Computed values

According to r2SCAN+rVV10, the etch step (*Si)2(*SiI)SiI + H2O(g) + H2O(g) → (*Si)2(*SiI)Si(OH) + HI(g) + H2O(g) (H2O replacing I, with a second H2O as the proton's relay) on (2×1)-reconstructed Si(100) surface with each dimer atom capped by a single I (1.18 nm² slab model) (remark: includes the strain of a crowded layer) has a d(Si–O) of the new bond in the product of 1.64 Å.

According to r2SCAN+rVV10 on r2SCAN geometries, an extra Ni atom in amorphous Y2O3 (charge +3, Fermi level at mid-gap, mean over cells' lowest sites) (remark: not checked against measurements; a learned potential made the glass; the glass settled further in some cells) has a solution energy with bulk nickel as the reference state of 2.88 eV and a solution energy relative to an isolated Ni atom of -1.96 eV.

According to optB88-vdW//rev-vdW-DF2, Ru(CH3)Cp(CO)2 adsorbed on Ru(0001) precovered with 10.1 H per nm² (lateral cell area: 1.59 nm²) (remark: the same calculation in rev-vdW-DF2 missed its lab check on clean surfaces; it may split as it lands; the search may have missed a lower arrangement of the layer) has an adsorption energy relative to that on the clean surface (positive = destabilized) of 0.30 eV.

According to ωB97X-D3(BJ), gaseous MoCl4(thf)2⁺ (doublet, cation of: tetrachlorobis(tetrahydrofuran)molybdenum) has a Hirshfeld atomic charge of Mo of 0.73 e, a Hirshfeld charge on each Cl atom of -0.14 e, a Hirshfeld charge on each tetrahydrofuran ligand of 0.40 e, a Hirshfeld spin on Mo of 0.77, a Hirshfeld spin population on each Cl atom of 0.04 and a Hirshfeld spin population on each tetrahydrofuran ligand of 0.01.

At the DFT (r2SCAN) level, the P_Cu substitutional defect at the Σ5(210)[001] STGB in fcc Cu (uniaxial tensile strain along the GB normal at 0 K with fixed transverse dimensions, one phosphorus atom per 0.14 nm² of GB, bicrystal of 30 sites, 3.6 Å wide at its narrowest, 12 Å between GBs, strain measured from the undoped bicrystal's length) (remark: not fully relaxed) shows a radius of the largest cavity at a strain of 21%, from its centre to the nearest nucleus of 2.8 Å and a maximum lateral displacement between neighbouring atoms at 21% strain of 2.1 Å.

At the DFT (r2SCAN) level, cleavage through a sheet of Te on N sites in the (10-10) plane of AlN (aluminium nitride) [P63mc] (wurtzite, 1.62 Te atoms/nm² (1 per 4 primitive surface cells), charge-neutral supercell, cleaved across an interlayer spacing of 1.79 Å, both faces terminated by Al and N) (remark: on a k-mesh that may miss the band edges) shows a computed bandgap at a rigid opening displacement of 0.25 Å of 0.64 eV, a computed bandgap at a rigid opening displacement of 0.45 Å of 0.44 eV, a computed bandgap at a rigid opening displacement of 0.65 Å of 0.24 eV, a computed bandgap at a rigid opening displacement of 0.9 Å of 0.00 eV, a computed bandgap at a rigid opening displacement of 1.4 Å of 0.00 eV and a computed bandgap at a rigid opening displacement of 2.2 Å of 0.00 eV.

At the RPBE//r2SCAN+rVV10 level, the etch step *Ga + *OH + HF(g) + NH3(g) → *Ga-F + H2O(g) + NH3(g) (HF turning OH into H2O, with NH3 as the proton's relay) on GaN(10-10) with all top-layer Ga and N atoms singly terminated by OH and H, respectively (0.99 nm² slab model) (remark: not checked against measurements; a higher saddle may lie on the way; the saddle covers only a later part of the step; the saddle covers only part of the step) shows a reverse activation barrier with respect to the adsorbed final state of 0.18 eV.

At the HSE06 on r2SCAN geometries level, a Zn atom (bonded to 4 O; 3.00 Å from the defect) at an O vacancy (charge +2; the missing O was bonded to 4 Zn; nearest metals Zn at 2.1 Å, Zn at 2.4 Å, Zn at 2.5 Å, Zn at 2.5 Å and Zn at 3.0 Å) in non-crystalline Ga-Zn oxide of metal composition Ga:Zn = 1:5 (remark: such values missed their lab check; a learned potential made the glass) shows an electric quadrupole interaction constant C_Q(⁶⁷Zn) of 25.3 MHz.

According to r2SCAN on r2SCAN+rVV10 geometries, the reaction Zn-O + HBr → Zn-Br + H-O of one molecule with one Zn-O bond in a-InGaZnO4 (at a single typical bond 2.01 Å long, where the attacked zinc has 4 Zn–O bonds and the leaving oxygen has 2 O–Zn and 2 O–In bonds, the reacting one at 107°, 118° and 127° to the others) (remark: the same calculation in r2SCAN+rVV10 missed its lab check on reaction energies; a learned potential made the glass; other bonds change too; the search is unsure in glasses with a metal; the molecule falls apart with no barrier) has an energy of the product minus that of the free molecule plus the empty glass of 1.47 eV.

According to r2SCAN+rVV10 with HSE06 band edges, a F_i center in CdMg3Te4 [P-43m] (alloy with ordered site occupancies, growth conditions best suited to forming the defect, μ_F − μ_F(elemental) = -4.83 eV) (remark: a lower state may be missing; not checked against measurements) has a charge-state +1 formation energy (EF at the VB maximum) of 1.45 eV, a charge-state -1 formation energy (EF at the VB maximum) of 2.35 eV and a defect formation enthalpy with the Fermi energy at midgap of 0.98 eV.

At the HISS level, v_In-Zn_In in c-diindium trioxide (6-fold O-coordinated In site (mean distance 2.18 Å) and 6-fold O-coordinated In site (mean distance 2.19 Å), total magnetic moment 4 μB for q = +2 and 3 μB for q = +1) (remark: the same atoms are lower as another defect; the spin is unsure; the host itself traps this carrier about as well; this method missed its lab check) shows an E(2+/1+) - E_VBM of 0.96 eV and an E_CBM - E(2+/1+) of 2.59 eV.

According to RPBE, Ru substituting for Si at the (112)[1-10] symmetric tilt grain boundary in C11b WSi2 (one solute atom per 0.82 nm²) (remark: not checked against measurements; the solute relaxes over 1 Å off that site) has a solute segregation energy to the energetically preferred site from a substitutional site in bulk WSi2 (negative if bound) of -2.08 eV.

According to r2SCAN+rVV10, the etch reaction SnF4(s) + 3 H2O(g) → SnF(OH)3(g) + 3 HF(g) of bulk SnF4 [I4/mmm] has an energy of the overall reaction per atom removed of 2.93 eV.

According to DFT (LDA), antipolar o-ZrO2 (Pbca) with Ce substituted at 12.5% of the cation sites (in-plane cell vectors of the polar phase's (111) plane scaled by -2% biaxial strain, own orientation of lowest energy, one special quasi-random Zr28Ce4O64 cell) (remark: not checked against measurements) has a shortest lattice parameter of the pseudocubic cell of 5.022 Å, an intermediate pseudocubic lattice parameter of 5.062 Å and a longest edge of the pseudocubic cell of 5.197 Å.

At the HSE06 on r2SCAN+rVV10 geometries level, Y- and Ta-codoped o-Hf0.5Zr0.5O2 (Pca2₁), Y at 6.25% and Ta at 6.25% of the cation sublattice ((001) layer, +2% biaxial strain, one quasi-random Hf14Zr14Y2Ta2O64 structure, lowest polarization-inversion path found with no constraint on the path, 32 formula units) shows a computed band gap (at the transition state) of 5.4 eV.

According to HISS, C on Si's site near the interface of nitrided SiO2 on the polar faces of 4H-SiC (depth 1.9 Å in a-SiO2 from interface 2, C-face 4H-SiC(000-1)/nitrided SiO2, site bound to 4 O) (remark: one site in one model; the same calculation in HSE06 missed its lab check) has an Et − Ev (+2/+1), 4H-SiC of 0.35 eV and an Et − Ev (+1/0), 4H-SiC of 1.01 eV.